Computed values

Formula & System & Method & Remark & C_Q (e²qQ/h) of ⁶⁷Zn [MHz] & Electric-field-gradient (EFG) asymmetry η \\
\hline
amorphous oxide of In and Zn in the atomic ratio 2:1 & Zn atom (bonded to 3 O; to 4 O without the defect; 2.27 Å from the defect) at an O vacancy (charge 0; the missing O was bonded to 1 In and 3 Zn; nearest metals Zn at 1.9 Å, In at 2.2 Å, Zn at 2.3 Å, Zn at 2.3 Å and In at 3.3 Å) & r2SCAN meta-GGA & such values missed their lab check; a learned potential made the glass; includes a lasting rearrangement of the glass & -7.5 & 0.88 \\